| compound | symmetry | functional | result | measured |
|---|---|---|---|---|
| CaRhFeP2 | I-4m2 | MACE-MPA-0 (machine-learned potential) | min. optical phonon freq. at Γ (imag. as negative) 139.8 cm^-1 | - |
| Fe3Ir2PdNi6 | Pmm2 | MACE-MPA-0 (machine-learned potential) | min. optical phonon freq. at Γ (imag. as negative) 87.50 cm^-1 | - |
| Sr$_2$CuO$_2$I | R$\bar{3}$m | r²SCAN | min. optical phonon freq. at Γ (imag. as negative) 53.77 cm^-1 | - |
| scandium oxide (Sc$_2$O$_3$) | C2/m | GGA-PBEsol | min. optical phonon freq. at Γ (imag. as negative) 100.4 cm^-1; mean high-frequency relative permittivity 4.692; directionally averaged long-wavelength refractive index 2.166 | Sc2O3 (Ia-3): electronic permittivity = 4 (square of refractive index), refractive index = 1.99 |